Computed values

Within RPBE//rev-vdW-DF2, H2 adsorbed on the mixed aluminum/nickel-terminated (110) face of NiAl already covered with 8.5 oxygen atoms per square nanometer (surface cell area 0.94 nm²) (remark: the same calculation in rev-vdW-DF2 missed its lab check on clean surfaces) is found to have an adsorption energy (negative if bound) of 0.03 eV and a change in adsorption energy from the clean surface (positive if weaker) of 0.02 eV.
Within rev-vdW-DF2//r2SCAN+rVV10, adsorbed WF6 on a bare α-MoO3 (010) surface (molecular adsorption, coverage 0.77 nm⁻²) (remark: not checked against measurements) is found to have an adsorption energy (negative if bound) of -0.22 eV.
Within rev-vdW-DF2//r2SCAN+rVV10, Co(CO)3(NO) on 2×1-reconstructed Si0.5Ge0.5(100) with both atoms of each dimer capped by one H (molecular adsorption, coverage 0.82 nm⁻²) (remark: not checked against measurements; one random arrangement of the alloy) is found to have an adsorption energy (negative if bound) of -0.28 eV.
Within optB88-vdW//rev-vdW-DF2, PF3 on Al/Co-terminated CoAl(110) (remark: the same calculation in rev-vdW-DF2 missed its lab check) is found to have an adsorption energy (negative if bound) of -1.90 eV and a formation energy (against HF(g), PH3(g) and H2(g)) of -3.44 eV.
Within rev-vdW-DF2, HCl adsorbed on W(110), with half a layer of O in threefold hollows (2×1) (coverage 0.88 per nm², intact) (remark: not checked against measurements; at best metastable, as a reacted form is lower in r2SCAN+rVV10) is found to have an adsorption energy (negative if bound) of -0.29 eV.
CF4 adsorbed on AlN(0001) with NH2 on 3/4 of the top Al atoms and NH3 on the remaining 1/4 (molecular adsorption, coverage 1.00 nm⁻²) was studied in HSE06-D3//r2SCAN+rVV10 (remark: not checked against measurements; the slab has an unscreened polarization field), where its adsorption energy (negative if bound) equals -0.14 eV.
Within ωB97M-V//r2SCAN+rVV10, tricarbonyl(2,3-dimethylbutadiene)ruthenium adsorbed on hydroxylated monoclinic HfO2(-111), with 2.3 terminal OH and 2.3 bridging OH per nm² (molecular adsorption, coverage 0.76 nm⁻²) (remark: not checked against measurements) is found to have an adsorption energy (negative if bound) of -1.11 eV.
Within r2SCAN+rVV10, HfBr4 on NH-covered TiN(111) (θ = 1 ML NH, next-layer N sites) (molecular adsorption, coverage 1.08 nm⁻²) (remark: not checked against measurements; an idealized termination) is found to have an adsorption energy (negative if bound) of -1.68 eV.
AlMe2Cl adsorbed on bare cubic TaN(100), distorted (molecular adsorption, coverage 0.65 nm⁻²) was studied in rev-vdW-DF2 (remark: the same calculation in r2SCAN+rVV10 missed its lab check; the thin slab distorts; counts from the monomer, though the vapour can be largely dimers; the surface is metastable, as it has a lower form), where its adsorption energy (negative if bound) equals -2.36 eV.
Within rev-vdW-DF2//r2SCAN+rVV10, atomic Cl adsorbed on zinc-blende ZnS(110), with one H2S for each top Zn, a third of them split into SH and H (coverage 0.82 per nm²) (remark: not checked against measurements; the surface is metastable, as it has a lower form; at best metastable, as a reacted form is lower in r2SCAN+rVV10) is found to have an adsorption energy (negative if bound) of -1.44 eV and an adsorption energy (against half a free Cl2 molecule) of -0.03 eV.
pyridine adsorbed on hydroxylated α-Al2O3(0001), with 15.3 bridging OH per nm² (molecular adsorption, coverage 0.73 nm⁻²) was studied in ωB97M-V//r2SCAN+rVV10 (remark: not checked against measurements), where its adsorption energy (negative if bound) equals -0.64 eV.
Ti(C5Me5)(OMe)3 adsorbed on bare C54-TiSi2(001) (molecular adsorption, coverage 0.64 nm⁻²) was studied in rev-vdW-DF2 (remark: not checked against measurements; partly dissociated, with a bond stretched by over 18%; the thin slab distorts; the surface is metastable, as it has a lower form), where its adsorption energy (negative if bound) equals -3.16 eV.